According to HSE06-D3//r2SCAN+rVV10, AsH₃ adsorbed on the clean m-HfO₂(001) surface (undissociated, 0.95 molecules/nm²) (remark: not checked against measurements; the surface is metastable, as it has a lower form) has an Ead (negative values indicate attraction to the surface) of -0.92 eV.
At the ωB97M-V//r2SCAN+rVV10 level, clean alpha-phase Al₂O₃(11̄02) substrate after CH₄ adsorption (undissociated, 0.82 molecules/nm²) shows an Ead (negative values indicate attraction to the surface) of -0.33 eV.
At the rev-vdW-DF2//r2SCAN+rVV10 level, W(CO)₆ at the CH₃-terminated Si(111) surface, one CH₃ per topmost Si (undissociated, 0.87 molecules/nm²) (remark: not checked against measurements) shows an Ead (negative values indicate attraction to the surface) of -0.28 eV.
According to vdW-DF2, adsorbed acetic acid on the bare (110) surface of niobium (undissociated, 0.81 molecules/nm²) (remark: the same calculation in r2SCAN+rVV10 missed its lab check; at best metastable, as a reacted form is lower in r2SCAN+rVV10) has an Ead (negative values indicate attraction to the surface) of -1.69 eV.
At the rev-vdW-DF2 level, adsorbed AlCl₃ on the Al-terminated ZrAl₃(110) slab in the D0₂₃ structure (remark: this method missed its lab check) shows an adsorption energy, with more negative values meaning stronger binding of -2.21 eV and a ΔEf (vs. Al(s), HCl(g), H₂(g)) of -5.22 eV.
According to r2SCAN+rVV10//rev-vdW-DF2, RhCl3 adsorbed on Rh(111) precovered with 9.9 O per nm² (1.01 nm² cell) (remark: the same calculation in rev-vdW-DF2 missed its lab check on clean surfaces; the layer rearranges into a higher form than its reference, and a lower one may exist; the search may have missed a lower arrangement of the layer; the slab's lower magnetic state isn't used) has an adsorption energy, with more negative values meaning stronger binding of -2.77 eV.
According to rev-vdW-DF2//r2SCAN+rVV10, SiH2Cl2 adsorbed on AlN(10-10), with one OH on each top Al and one H on each top N (coverage 1.08 per nm², intact) (remark: not checked against measurements; the surface is metastable, as it has a lower form) has an Ead (negative values indicate attraction to the surface) of -0.47 eV.
At the optB88-vdW//rev-vdW-DF2 level, W(CH₃)₆ adsorbed on the Cl-precovered (6.4 nm⁻²), Si-terminated (112) surface of tetragonal WSi₂ (supercell area of 1.24 nm²) (remark: the same calculation in rev-vdW-DF2 missed its lab check on clean surfaces; the surface itself rearranges; an adsorbed state may be short-lived; only a state on top of the layer, and a chemisorbed one may have been missed; the layer has a lower arrangement that the search missed; may include a further rebuilding of the surface) shows an adsorption energy, with more negative values meaning stronger binding of -0.62 eV.